At the HSE06 level, KGeB3 in R-3m, No. 166 (temperature: 300) shows a HSE06 lattice thermal conductivity κ_lat in the c direction at 300 K from the phonon Boltzmann equation of 16.12 W m⁻¹ K⁻¹.

At the HSE06 level, ordered BeSe0.5S0.5 in P3m1, No. 156 (temperature: 300) shows a HSE06 lattice thermal conductivity κ_lat in the c direction at 300 K from the phonon Boltzmann equation of 55.75 W m⁻¹ K⁻¹.

According to HSE06, Al5RhB6O18 in P-3, No. 147 (temperature: 300) has a HSE06 lattice thermal conductivity κ_lat in the c direction at 300 K from the phonon Boltzmann equation of 22.05 W m⁻¹ K⁻¹.

At the HSE06 level, BeZnS2 in I-42d, No. 122 (temperature: 300) shows a HSE06 lattice thermal conductivity κ_lat in the c direction at 300 K from the phonon Boltzmann equation of 20.92 W m⁻¹ K⁻¹ and a κL enhancement of the isotopically pure crystal over natural abundance at 300 K in HSE06 of 5.0 %.

According to HSE06, ordered Mg0.5Zn0.5S in I-42d, No. 122 (temperature: 300) has a HSE06 lattice thermal conductivity κ_lat in the c direction at 300 K from the phonon Boltzmann equation of 15.49 W m⁻¹ K⁻¹.

At the HSE06 level, orthorhombic LaScO3 in Pnma (temperature: 300) shows a HSE06 lattice thermal conductivity κ_lat in the c direction at 300 K from the phonon Boltzmann equation of 5.66 W m⁻¹ K⁻¹.

At the HSE06 level, SrSe3 in P-42_1m, No. 113 (temperature: 300) shows a HSE06 lattice thermal conductivity κ_lat in the c direction at 300 K from the phonon Boltzmann equation of 0.79 W m⁻¹ K⁻¹.